First-principles data

Formula, Space group, observed, Method, Remark, Result
MnPb₄S₅, I4, -, hybrid DFT (HSE06), -, calculated Eg (direct) 1.62 eV; calculated band gap in the presence of spin-orbit coupling 1.08 eV
Cs₄F₅K, I4/m, -, hybrid DFT (HSE06), -, calculated Eg (direct) 7.43 eV; calculated band gap in the presence of spin-orbit coupling 7.29 eV
Fr2RbV3F12, R-3, -, hybrid DFT (HSE06), -, calculated Eg (direct) 3.35 eV; calculated band gap in the presence of spin-orbit coupling 3.35 eV
C₂LaO₆Rb, C2/c, -, hybrid DFT (HSE06), -, calculated Eg (direct) 6.14 eV; calculated band gap in the presence of spin-orbit coupling 6.14 eV
MgMnO₆SiZn, Cmce, -, r2SCAN+U, -, calculated Eg (direct) 1.79 eV
RbMgSn, C2/m, -, DFT (r2SCAN), -, calculated Eg (direct) 0.45 eV; calculated band gap in the presence of spin-orbit coupling 0.26 eV
C₆H₇O₃F, P1, -, r2SCAN+rVV10, -, calculated Eg (direct) 5.48 eV
K₂Sn(OH)₆ (potassium stannate trihydrate), R-3, -, DFT (r2SCAN), -, calculated Eg (direct) 4.61 eV; calculated band gap in the presence of spin-orbit coupling 4.61 eV
spinel MnO₄Rh₂, -, -, hybrid DFT (HSE06), -, calculated Eg (direct) 2.74 eV
Fe₂NbSb₂Ta, Pm, -, hybrid DFT (HSE06), -, calculated Eg (direct) 1.56 eV; calculated band gap in the presence of spin-orbit coupling 1.35 eV; calculated smallest direct gap including spin–orbit coupling (SOC) 1.53 eV
Br₄CsNa₂Rb, P2/m, -, hybrid DFT (HSE06), -, calculated Eg (direct) 5.24 eV; calculated band gap in the presence of spin-orbit coupling 5.09 eV; calculated smallest direct gap including spin–orbit coupling (SOC) 5.09 eV
C₁₂H₇Cl₃ (trichlorobiphenyl), P-1, -, hybrid DFT (HSE06), -, calculated Eg (direct) 4.19 eV; calculated band gap in the presence of spin-orbit coupling 3.92 eV
C4H5DyN2O7S, P21/c, -, hybrid DFT (HSE06), 4f levels left out, calculated Eg (direct) 4.82 eV
KO₈RuS₂, C2/m, -, hybrid DFT (HSE06), -, calculated Eg (direct) 2.42 eV
C₁₂H₈Br₂N₂O₂Os, Pc, -, hybrid DFT (HSE06), -, calculated Eg (direct) 2.94 eV; calculated band gap in the presence of spin-orbit coupling 2.74 eV; calculated smallest direct gap including spin–orbit coupling (SOC) 2.81 eV
Ag2GeTeS2, Imm2, -, r2SCAN+rVV10, -, calculated Eg (direct) 0.40 eV; calculated band gap in the presence of spin-orbit coupling 0.39 eV
BrIOPa, R3m, -, hybrid DFT (HSE06), -, calculated Eg (direct) 2.05 eV
Cs3PmNb2O8, P-3m1, -, DFT (r2SCAN), 4f levels left out, calculated Eg (direct) 4.92 eV
Cl₆HgMo, P-1, -, r2SCAN+U+rVV10, -, calculated Eg (direct) 1.30 eV; calculated band gap in the presence of spin-orbit coupling 1.24 eV
B₂GdO₆Rb₃, P-3m1, -, hybrid DFT (HSE06), -, calculated Eg (direct) 4.36 eV
Cs2LiLaI6, P-3m1, -, hybrid DFT (HSE06), -, calculated Eg (direct) 3.92 eV; calculated band gap in the presence of spin-orbit coupling 3.75 eV; calculated smallest direct gap including spin–orbit coupling (SOC) 3.78 eV
C₇H₆CuN₅, P2₁, -, r2SCAN+rVV10, -, calculated Eg (direct) 1.96 eV
GdO₉Ta₃, C2/m, -, hybrid DFT (HSE06), -, calculated Eg (direct) 4.30 eV; calculated band gap in the presence of spin-orbit coupling 4.00 eV
C₂H₅N₄O₃PZn, P2₁/c, -, hybrid DFT (HSE06), -, calculated Eg (direct) 6.13 eV; calculated band gap in the presence of spin-orbit coupling 6.10 eV
BaF₈K₂U, I-4m2, -, hybrid DFT (HSE06), -, calculated Eg (direct) 3.46 eV
RbK(OH)Br, P21/m, -, hybrid DFT (HSE06), -, calculated Eg (direct) 5.12 eV; calculated band gap in the presence of spin-orbit coupling 5.11 eV
AgAsS₂, C2/c, "AgAsS2 (phase not stated): smallest direct gap 2.14 eV (293 K, photoconductivity spectral maximum), band gap 2.08 eV (295 K, indirect, polarization perpendicular to crystal axis, indirect absorption edge)", hybrid DFT (HSE06), -, calculated Eg (direct) 2.51 eV; calculated band gap in the presence of spin-orbit coupling 2.40 eV
RbPa2Br8, P-1, -, hybrid DFT (HSE06), -, calculated Eg (direct) 0.81 eV
HfK₂Se₂Te, Cmcm, -, r2SCAN+rVV10, -, calculated Eg (direct) 1.34 eV; calculated band gap in the presence of spin-orbit coupling 1.30 eV
O₁₀Sc₂Se₃, P2₁/c, -, hybrid DFT (HSE06), -, calculated Eg (direct) 5.72 eV; calculated band gap in the presence of spin-orbit coupling 5.67 eV
C₁₄H₁₁CsO₄, C2/c, -, hybrid DFT (HSE06), -, calculated Eg (direct) 4.77 eV; calculated band gap in the presence of spin-orbit coupling 4.77 eV
AcFrO₂, P6₃/mmc, -, hybrid DFT (HSE06), -, calculated Eg (direct) 4.06 eV; calculated band gap in the presence of spin-orbit coupling 3.43 eV; calculated smallest direct gap including spin–orbit coupling (SOC) 3.83 eV